amorphous Si₃N₄ with 4.3 NH₂ and 4.3 NH per nm², with adsorbed AsH₃ (molecularly adsorbed at 0.86 per nm²) was studied in ωB97M-V//r²SCAN+rVV10 (remark: not checked against measurements; one small patch, and a learned potential made the glass; the surface is metastable, as it has a lower form), where its adsorption energy (negative if bound) equals -0.39 eV.
Within r²SCAN+rVV10, SiH₃(NiPr₂) on hydroxylated monoclinic ZrO₂(1̄11) with 4.5 bridging OH per nm² (molecularly adsorbed at 0.75 per nm²) (remark: not checked against measurements; a bond of the surface opens) is found to have an adsorption energy (negative if bound) of -1.23 eV.
MoH2Cp2 adsorbed on Mo(110) precovered with 4.6 NH per nm² (1.75 nm² cell) was studied in RPBE//rev-vdW-DF2 (remark: the same calculation in rev-vdW-DF2 missed its lab check on clean surfaces), where its adsorption energy E_ads (negative = bound) equals -1.54 eV.
Within rev-vdW-DF2, atomic I adsorbed on Si-terminated hexagonal MoSi2(10-11) (remark: this method missed its lab check; the surface itself rearranges) is found to have an adsorption energy E_ads (negative = bound) of -2.68 eV and a reaction energy of formation from gaseous HI and gaseous H₂ of -1.56 eV.
HF adsorbed on the hydroxylated (101̄0) surface of wurtzite ZnO carrying 3.0 terminal OH, 3.0 bridging OH and 3.0 H₂O per nm² (molecularly adsorbed at 0.75 per nm²) was studied in RPBE-D3//r²SCAN+rVV10 (remark: not checked against measurements; at best metastable, as a reacted form is lower in r2SCAN+rVV10), where its adsorption energy (negative if bound) equals -0.73 eV.
Si(OEt)4 adsorbed on TiN(111), with a full layer of O in the places of the next N (molecularly adsorbed at 0.68 per nm²) was studied in vdW-DF2 (remark: not checked against measurements; an idealized termination; a bond of the surface opens), where its adsorption energy (negative if bound) equals -2.14 eV.
N₂O on Ir(111) was studied in optB88-vdW//rev-vdW-DF2 (remark: the same calculation in rev-vdW-DF2 missed its lab check), where its adsorption energy E_ads (negative = bound) equals -0.59 eV and its E_form (ref. NH₃(g), H₂O(g), H₂(g)) equals 3.71 eV.
SO2 adsorbed on Si0.5Ge0.5(100)-(2×1), with one H on each dimer atom (coverage 0.82 per nm², intact) was studied in rev-vdW-DF2//r²SCAN+rVV10 (remark: not checked against measurements; one random arrangement of the alloy), where its adsorption energy (negative if bound) equals -0.23 eV.
SiH₂Cl₂* on the Si-terminated RhSi(011) surface (MnP structure type, axes b < a < c) was studied in optB88-vdW//rev-vdW-DF2 (remark: the same calculation in rev-vdW-DF2 missed its lab check; some starts fell apart, so it may be short-lived), where its adsorption energy E_ads (negative = bound) equals -0.54 eV and its E_form (ref. HCl(g), SiH₄(g), H₂(g)) equals -2.19 eV.
Within rev-vdW-DF2//r²SCAN+rVV10, Cl₂ on α-quartz SiO₂(0001) with 9.7 geminal silanols per nm² (molecularly adsorbed at 0.70 per nm²) (remark: the same calculation in r2SCAN+rVV10 missed its lab check) is found to have an adsorption energy (negative if bound) of -0.21 eV.
Within RPBE//rev-vdW-DF2, SiH3Cl adsorbed on Si-terminated ZrSi2(021) (axes c < a < b) (remark: the same calculation in rev-vdW-DF2 missed its lab check) is found to have an adsorption energy E_ads (negative = bound) of 0.05 eV and an E_form (ref. SiH₄(g), HCl(g), H₂(g)) of -0.63 eV.
Ti(NMe2)4 adsorbed on bare Ni(111) (coverage 1.20 per nm², intact) was studied in r²SCAN+rVV10 (remark: this method missed its lab check), where its adsorption energy (negative if bound) equals -2.46 eV.